{"compound": "Al1 N1", "system": "complex formed by a zinc dopant on an aluminum site and a germanium dopant on an aluminum site, charge -1, spin 1/2, about C1 symmetry, nucleus: Al with 4 N at 1.84 to 1.90 Å, 3.21 Å from the atom with the most spin", "method": "DD-PBE0 on HSE06 geometries", "remark": "this charge is never the stable one", "²⁷Al quadrupolar coupling constant [MHz]": -4.39, "spin density integrated over the atom's Voronoi cell [electrons]": 0.015}